AgTeF6 (space group P-31c, No. 163) | r²SCAN | plasma frequency: 2.05 eV | rms Fermi velocity: 3.51 ×10⁵ m/s | resistivity times mean free path: 42.0 ×10⁻¹⁶ Ω m² | lowest plasma frequency: 1.86 eV | highest plasma frequency: 2.38 eV | resistivity times mean free path along best axis: 31.6 ×10⁻¹⁶ Ω m²